[r²SCAN on r²SCAN+rVV10 geometries] bare, unpassivated (001) surface of the monoclinic polymorph of HfO2, Si atom (in H5Si2; bonded to 2 H and Si, and to O of the surface) of reacted Si2H6 (split into H5Si2 (on Hf and O) and H (on Hf)), θ = 0.95 nm⁻² (remark: the surface is metastable, as it has a lower form; other products may be lower): Bader charge of Si (ground state) = 1.76 e, Bader charge of Si (with the core hole, counting its charge) = 1.32 e, adsorbate's gain of Bader electrons with the core hole (which overstates the charge transfer) = 0.32
[r²SCAN on HSE06 geometries] diamond (carbon), nitrogen-vacancy (NV) center (V_C–N_C), charge 0, spin 1/2, about Cs symmetry, nucleus: N with 3 C at 1.47 to 1.48 Å, part of the defect, 2.74 Å from the atom with the most spin (remark: may be spin-contaminated; in a test radical the isotropic part was over 25% off the all-electron value): isotropic ¹⁴N hyperfine coupling a = 8.10 MHz, axial ¹⁴N hyperfine coupling b (A∥ = a + 2b) = 1.78 MHz
[ωB97M-V/SMD//B3LYP-D4 with 12 explicit outer waters] the aqueous equilibrium [Sb(OH)6]⁻ + C2H5NO2 ⇌ [Sb(C2H4NO2)(OH)5]⁻ + H2O, ligand, in any protonation state: glycinate (remark: not checked against measurements, and ωB97M-V/SMD's mean absolute error on binding constants is 2.5 log units): log10 of the equilibrium constant at 25 °C = -2.9, standard Gibbs energy of reaction at 25 °C = 16.5 kJ/mol
[HSE06] Si (silicon), Fe-Zn pair (Fe_i–Zn_Si), ground-state structure at each charge state q: relaxation volume (charge 0) = 8.3 Å³, slope of the formation energy with tensile biaxial strain in the (001) plane (charge 0) = -64 meV/%, slope of the formation energy with tensile strain under uniaxial stress along [110] (charge 0, minimum over orientations) = -49 meV/%, slope of the formation energy with tensile strain under uniaxial stress along [110] (charge 0, maximum over orientations) = -11 meV/%
[r²SCAN+rVV10//rev-vdW-DF2] the reaction Ir(EtCp)(chd)* + O* → Ir(cyclo[CH2CHCHCHCHCH])(EtCp)* + OH* on Ir(211) precovered with 7.7 O per nm², 1.82 nm² cell, chd: 1,3-cyclohexadiene (remark: the same calculation in rev-vdW-DF2 missed its lab check on clean surfaces' barriers; an adsorbate's ring lies on the surface, and has nearly left its metal): activation barrier from the separately adsorbed reactants = 1.73 eV
[ωB97M-V//r²SCAN+rVV10] GaAs(110), with one OH on each top Ga and one H on each top As, etch step *Ga + *OH + HCl(g) + H2O(g) → *Ga-Cl + H2O(g) + H2O(g) (HCl turning OH into H2O, with H2O as the proton's relay), 1.35 nm² cell (remark: not checked against measurements; the surface is metastable, as it has a lower form): co-adsorption energy of both molecules before reaction (negative if bound) = -1.03 eV, reaction energy (from the separated reactants to the separated products) = -0.43 eV, reaction energy (from the separated reactants to the separated products, at the best site found) = -0.83 eV, reaction energy (from the separated reactants to the adsorbed products, before desorption) = -1.75 eV
[optB88-vdW//rev-vdW-DF2] HCHO adsorbed on Al-terminated NiAl(100) (remark: the same calculation in rev-vdW-DF2 missed its lab check): adsorption energy (negative if bound) = -2.82 eV, formation energy (against CH4(g), H2O(g) and H2(g)) = -0.55 eV
[r²SCAN] 4H-silicon carbide, vacancy-N pair (V_C–N_C), hexagonal and quasi-cubic C sites, net spin 0 μB at charge +3 and 1 μB at charge +2, metastable configuration at charge +2 (remark: the pair isn't bound at some charges; this method missed its lab check): transition level above valence band (+3/+2) = 0.71 eV, transition level below conduction band (+3/+2) = 1.89 eV